DFT results

We ran DFT-HSE06 on NaRuO<sub>3</sub> (sodium ruthenium oxide) (space group R-3c) and found that its formation energy per atom is -1.18 eV atom⁻¹. We ran DFT (LDA) on Co6In2CN (space group Fm-3m) (remark: doubtful) and found that its formation energy per atom is -0.20 eV atom⁻¹. When Na<sub>2</sub>PdO<sub>2</sub> (sodium palladium oxide) (space group Cmc2<sub>1</sub>) is calculated with MACE-MPA-0 (machine-learned potential), the formation energy per atom is -1.21 eV atom⁻¹. We ran SevenNet-l3i5 (machine-learned potential) on HfTaMoRu (space group P4mm) and found that its formation energy per atom is -0.41 eV atom⁻¹. We ran PET-OMAD-S (machine-learned potential) on InAl2P2Sb (space group Cm) and found that its formation energy per atom is -0.30 eV atom⁻¹. When Hg<sub>4</sub>ZnS<sub>4</sub>Te (space group Imm2) is calculated with DFT-r2SCAN, the formation energy per atom is -0.33 eV atom⁻¹. When Sc<sub>2</sub>MgO<sub>4</sub> (scandium magnesium oxide) (space group R3m) is calculated with r²SCAN+D3(BJ)-ATM, the formation energy per atom is -3.52 eV atom⁻¹. When Zn2SnO4 (space group I-42m) is calculated with DFT (LDA), the formation energy per atom is -1.57 eV atom⁻¹. When In3Al2As4Sb (space group R3m) is calculated with DFT-HSE06, the formation energy per atom is -0.38 eV atom⁻¹. When Pb<sub>3</sub>Si<sub>4</sub>Ge (space group Pm) is calculated with r²SCAN+rVV10 (remark: doubtful: it includes the strain energy of another functional's geometry), the formation energy per atom is 0.32 eV atom⁻¹. We ran DFT (LDA) on V3RuN (space group Pm-3m) and found that its formation energy per atom is -0.72 eV atom⁻¹. We ran DFT-HSE06 on KBaTa<sub>2</sub>O<sub>6</sub> (potassium barium tantalum oxide) (space group Fm-3m) and found that its formation energy per atom is -2.86 eV atom⁻¹. We ran DFT-HSE06 on RuGeSi (space group P-62m) and found that its formation energy per atom is 0.02 eV atom⁻¹. We ran RPA@PBEsol on Co3PtNi2 (space group P3m1) (remark: doubtful: it includes the strain energy of another functional's geometry) and found that its formation energy per atom is 0.00 eV atom⁻¹. When the Zr-Ta-Zn compound ZrTaZn (space group Imma) is calculated with DFT-HSE06, the formation energy per atom is -0.05 eV atom⁻¹. We ran DFT-r2SCAN on the Mg-Sc-Zn compound MgSc<sub>2</sub>Zn (space group Fm-3m) and found that its formation energy per atom is -0.20 eV atom⁻¹. When Rh<sub>2</sub>GeSb (space group Pmc2<sub>1</sub>) is calculated with vdW-DF-cx (remark: doubtful: it includes the strain energy of another functional's geometry), the formation energy per atom is -0.43 eV atom⁻¹. When the Mg-Sc-Cd-Zn compound Mg<sub>2</sub>Sc<sub>2</sub>Cd<sub>3</sub>Zn (space group P-4m2) is calculated with r²SCAN+SOC, the formation energy per atom is -0.29 eV atom⁻¹. We ran MACE-MPA-0 (machine-learned potential) on IrGaS (space group Pmn21) and found that its formation energy per atom is -0.35 eV atom⁻¹. When the Ti-Ta-Mo-Ru compound TiTaMoRu (space group P4mm) is calculated with DFT-PBEsol, the formation energy per atom is -0.39 eV atom⁻¹. When Mg2Hg4Se5S (space group Cm) is calculated with DFT-HSE06, the formation energy per atom is -0.68 eV atom⁻¹. When CrMo4 (space group R-3m) is calculated with RPA@r²SCAN, the formation energy per atom is 0.03 eV atom⁻¹. We ran BLYP on the Ir-Ru compound IrRu<sub>3</sub> (space group Pm-3m) (remark: doubtful: it includes the strain energy of another functional's geometry) and found that its formation energy per atom is 0.08 eV atom⁻¹. We ran DFT-HSE06 on CaLa<sub>2</sub>GeN (space group P4/mmm) and found that its formation energy per atom is -0.96 eV atom⁻¹. When KAg2Cu3P2 (space group R-3m) is calculated with DFT-HSE06, the formation energy per atom is -0.16 eV atom⁻¹. We ran DFT-r2SCAN on Cs<sub>2</sub>TiTeO<sub>6</sub> (space group Fm-3m) and found that its formation energy per atom is -1.77 eV atom⁻¹. We ran DFT-HSE06 on the V-Ru-Ni compound VRuNi<sub>2</sub> (space group P4/mmm) and found that its formation energy per atom is -0.14 eV atom⁻¹. We ran PET-OMat-S (machine-learned potential) on V<sub>4</sub>N (vanadium nitride) (space group Cmmm) and found that its formation energy per atom is -0.56 eV atom⁻¹. When Sc<sub>2</sub>ZrN<sub>2</sub> (scandium zirconium nitride) (space group R-3m) is calculated with MS0 (remark: doubtful: it includes the strain energy of another functional's geometry), the formation energy per atom is -1.56 eV atom⁻¹. When La<sub>2</sub>Ti<sub>2</sub>SiO<sub>9</sub> (space group C2/m) is calculated with BEEF-vdW, the formation energy per atom is -3.31 eV atom⁻¹. We ran DFT-PBEsol on AgAl2O3I (space group Cm) and found that its formation energy per atom is -1.89 eV atom⁻¹. When the Co-Al-Sn compound Co<sub>4</sub>Al<sub>3</sub>Sn (space group P4/mmm) is calculated with DFT-PBEsol, the formation energy per atom is -0.41 eV atom⁻¹.